First-principles data

We ran r²SCAN molecular dynamics on the recoil ejection of AlO from the surface of aluminum (111) (clean starting surface, added oxygen coverage 21.8 nm⁻²) (AlO kicked as a unit along the outward surface normal, shared ligands included, bound by 4 Al-Al, 3 Al-O and 2 O-Al bonds, Al 0.66 Å below the topmost atom, 0.83 nm² supercell, T = 0 K, one 15.28 eV recoil trajectory) and found that its instantaneous restoring force experienced by the AlO moiety at time 66.61 fs is 1.48 eV/Å, its instantaneous restoring force experienced by the AlO moiety at time 83.74 fs is 0.70 eV/Å and its instantaneous restoring force experienced by the AlO moiety at time 102.73 fs is 0.37 eV/Å.